Compound	Theory	Remark	Result
one adsorbed Ag atom on an Al(110) substrate	transition-state theory on r²SCAN+rVV10	this method missed its lab check on barriers; the prefactor is assumed, and may be tenfold off	rate constant kex(25 °C) per path for exchange with a surface atom 890000 s⁻¹; rate constant kex(100 °C) per path for exchange with a surface atom 1.7e+07 s⁻¹; rate constant kex(250 °C) per path for exchange with a surface atom 5.2e+08 s⁻¹; rate constant kex(400 °C) per path for exchange with a surface atom 3.4e+09 s⁻¹
Mo adatom (single) on Mo(110), top layer Mo_3Ir in composition	transition-state theory on RPBE with r²SCAN+rVV10's prefactor	not checked against measurements; the added element's arrangement is assumed; the prefactor is assumed, and may be tenfold off	rate constant kex(25 °C) per path for exchange with a surface atom 6e-14 s⁻¹; rate constant kex(100 °C) per path for exchange with a surface atom 8.9e-09 s⁻¹; rate constant kex(250 °C) per path for exchange with a surface atom 0.0070 s⁻¹; rate constant kex(400 °C) per path for exchange with a surface atom 13 s⁻¹
one adsorbed Os atom on an Au(100) substrate	transition-state theory on PBEsol with r²SCAN+rVV10's prefactor	the same calculation in r2SCAN+rVV10 missed its lab check on barriers; the adatom is metastable, as it's lower once it enters or rearranges the surface; the prefactor is assumed, and may be tenfold off	rate constant kex(25 °C) per path for exchange with a surface atom 3.1e+10 s⁻¹; rate constant kex(100 °C) per path for exchange with a surface atom 8.2e+10 s⁻¹